According to ωB97M-V//ωB97X-D3(BJ), gaseous BO (name: boron monoxide) has a contribution of boron 2s atomic orbitals to the molecular orbital that loses an electron on vertical ionization of 60 %, a contribution of boron 2p atomic orbitals to the molecular orbital that loses an electron on vertical ionization of 25 %, a contribution of oxygen 2p atomic orbitals to the molecular orbital that loses an electron on vertical ionization of 10 %, a fraction of the vertically ionized orbital outside the occupied free-atom shells of 6 % and an RMS radius of the vertically ionized orbital of 1.1 Å. According to ωB97M-V//ωB97X-D3(BJ), gaseous BF (name: boron monofluoride) has a contribution of boron 2s atomic orbitals to the molecular orbital that loses an electron on vertical ionization of 76 %, a contribution of boron 2p atomic orbitals to the molecular orbital that loses an electron on vertical ionization of 15 %, a contribution of fluorine 2p atomic orbitals to the molecular orbital that loses an electron on vertical ionization of 4 % and an RMS radius of the vertically ionized orbital of 1.2 Å.